Computed values

compound, space group, case, theory, remark, result
Pt8AgAu, P2/m, -, SCAN, doubtful: it includes the strain energy of another functional's geometry, ΔH_f 0.01 eV atom⁻¹
MoPt3, Pm-3m, -, MACE-MPA-0 (machine-learned potential), -, cell volume per atom 15.7 Å³/atom
rutile SnO₂, "P4₂/mnm, tetragonal", "(100)-plane biaxial strain: -2.25%, cell clamped out of plane", rigid-ion Morse (force field), -, strain energy 19.61 meV atom⁻¹; avg. in-plane stress (+ = tension) -12.27 GPa
VRu8, I4/mmm, -, HSE06, -, density of states within about 0.2 eV of the Fermi energy 0.906 states/eV per atom
tetragonal Ti₆MoWFe₄, "I4/mmm, tetragonal", -, mBEEF, -, density of states within about 0.4 eV of the Fermi energy 0.619 states/eV per atom
TiFeCo4, F-43m, -, MACE-MPA-0 (machine-learned potential), -, lowest zone-center optical phonon frequency (negative if imaginary) 43.02 1/cm
orthorhombic Ca₂HfS₄, "Pbam, orthorhombic", -, DD-RSH-CAM, -, calculated smallest direct gap 2.643 eV
orthorhombic BaCa₃O₄, "Cmmm, orthorhombic", -, PBEsol, -, ΔH_f -2.84 eV atom⁻¹